Q: What does HSE06 hybrid DFT give for NaLiNb2O6 [R3]?
A: The computed E_gap is 4.74 eV.

Q: What does r2SCAN meta-GGA give for Sc2Hf3Ti7N12 [P4/mmm]?
A: The computed E_gap is 0.00 eV.

Task: estimate the DD-r2SCANH with spin-orbit coupling result for TlSbS2 (thallium antimony sulfide) [C2/c].
Answer: computed E_gap 1.35 eV
Experimentally, TlSbS2 (P-1) has a band gap of 1.56 eV (300 K, indirect, reflectivity).

Q: What does r2SCAN+rVV10 give for NaBF4 (sodium tetrafluoroborate) [P6222]?
A: The computed E_gap is 8.76 eV.

Task: estimate the HSE06 hybrid DFT result for Bi2InPSe3 [P3m1].
Answer: computed E_gap 1.08 eV

Task: estimate the HSE06 hybrid DFT result for NaLi4InO4 [P2/c].
Answer: computed E_gap 4.65 eV

Task: estimate the r2SCAN+U result for Li5Mn2O2F5 [I4/mmm].
Answer: computed E_gap 2.86 eV

Q: What does HSE06 hybrid DFT give for CaMnSn [P4/nmm]?
A: The computed E_gap is 0.47 eV.

Q: What does HSE06 hybrid DFT give for InGaS2 [P63mc]?
A: The computed E_gap is 1.97 eV.

Task: estimate the r2SCAN+rVV10 result for Rb2ZnO2 [Cmcm].
Answer: computed E_gap 1.33 eV

Task: estimate the r2SCAN+rVV10 result for Sr5Cu6ThO12 [P4/mmm].
Answer: computed E_gap 0.35 eV

Q: What does r2SCAN meta-GGA give for LaRhGe2 [Cmcm]?
A: The computed E_gap is 0.00 eV.